Simulation summary

At the DD-RSH-CAM level, Zn on Si's site in 4H-SiC (P63mc) (on the 2b site with 4 C neighbours at a mean 1.89 Å) shows a distance from the Zn atom to its nearest neighbour, C (charge -2) of 2.05 Å and a displacement of the Zn atom from the lattice site (charge -2) of 0.01 Å.